| compound | space group | case | theory | remark | surface energy [J/m2] |
|---|---|---|---|---|---|
| Zn2GaPN4 | I-4 | (110) slab | r2SCAN meta-GGA | may be polar | 2.28 |
| Tb3Au5Zn6 | Immm | (012) slab | r2SCAN meta-GGA | - | 1.16 |
| LiAuAl2 | Fm-3m | (210) slab | r2SCAN meta-GGA | - | 0.59 |
| Sc4GaGe3O4 | P3m1 | (01-11) slab | r2SCAN meta-GGA | - | 0.79 |
| Cd2SbI | I-42d | (102) surface | r2SCAN+rVV10 | - | 0.36 |
| V3WN4 | P-6m2 | (11-20) slab | r2SCAN meta-GGA | - | 3.14 |
| Rb3ReO5 | P-421m | (001) slab | r2SCAN meta-GGA | - | 0.38 |
| Ca3Sc4O8 | P4332 | (100) slab | r2SCAN meta-GGA | - | 0.85 |
| MnP-type PtGe | Pnma | (011) surface | r2SCAN meta-GGA | - | 0.96 |
| K4Pd2TeSe2S | Pmm2 | (012) slab | r2SCAN+rVV10 | may be polar | 0.48 |
| Si3As4O12 | C2 | (100) slab | r2SCAN+rVV10 | perhaps lowered by a distortion | 0.89 |
| TlAuS | C2/m | (20-1) slab | r2SCAN meta-GGA | - | 0.18 |